Q: What does HSE06 ΔSCF on r2SCAN+rVV10 geometries give for a surface Al atom (bonded to F and 3 O; 1.6 Å below the adsorbate-free surface's top heavy atom) beside intact adsorbed AlMe3 on amorphous Al2O3 surface at a coverage of 7.2 F atoms per nm² (surface concentration Γ = 0.90 nm⁻²) (remark: its lab check passed, but had no case like this; one small patch, and a learned potential made the glass; the surface is metastable, as it has a lower form; partly dissociated, with a bond stretched by over 18%; at best metastable, as a reacted form is lower; a bond of the surface opens)?
A: The binding energy offset of the aluminum 2p3/2 photoemission peak from the substrate's own peak is -0.05 eV.